Calculated properties

monoclinic Tl5InCl6 in C2/m by r²SCAN+rVV10 -> nearest neighbours (In–Cl) 3.16 Å, nearest neighbours (Tl–Cl) 3.18 Å
schuetteite (trimercury dioxide sulfate) in P31 by DFT-r2SCAN -> nearest neighbours (S–O) 1.48 Å, nearest neighbours (Hg–O) 2.07 Å